Simulation summary

| formula | case | functional | Wiberg bond order from Fe to the ligand's O | Wiberg bond order from Fe to hydroxide | lowest Wiberg bond order from Fe to water | highest Wiberg bond order from Fe to water |
|---|---|---|---|---|---|---|
| [Fe(NO₃)(OH)(H₂O)₄] (solvent: water) | octahedral, quintet, ligand bound by 1 O; ligand, in any protonation state: nitrate | ωB97M-V/SMD//B3LYP-D4 with no outer waters | 0.12 | 0.38 | 0.12 | 0.14 |